Calculated properties

| Compound | Symmetry | Method | Result |
|---|---|---|---|
| CoGeSi | P2_1/m | hybrid DFT (HSE06) | density of states within about 0.2 eV of the Fermi level 0.213 states/eV per atom |
| Pb4ZnS2Te3 | R3m | DFT (r2SCAN) | density 5.937 g/cm³; mean distance to the nearest neighbour 2.802 Å; lattice constant a 4.347 Å; lattice constant c 68.76 Å; mean distance from the Pb site to its 4 nearest neighbours 3.048 Å |